First-principles data

- WMoS2Se2 in P-6m2, -2% uniaxial strain along [1-100]: PET-OMat-S+D3(BJ) (machine-learned potential) frequency of the lowest Γ-point optical mode (negative values denote imaginary frequencies) 23.84 1/cm
- O1-NiO2 in P-3m1, -0.75% biaxial strain in the (0001) plane: PET-OMAD-S+D3(BJ) (machine-learned potential) frequency of the lowest Γ-point optical mode (negative values denote imaginary frequencies) 490.9 1/cm
- TaIrCo2 in P4/mmm: PET-OMat-S (machine-learned potential) frequency of the lowest Γ-point optical mode (negative values denote imaginary frequencies) 121.6 1/cm
- GeSi2 in C2/m, +1.5% biaxial strain in the (001) plane: Tersoff (force field) frequency of the lowest Γ-point optical mode (negative values denote imaginary frequencies) 151.2 1/cm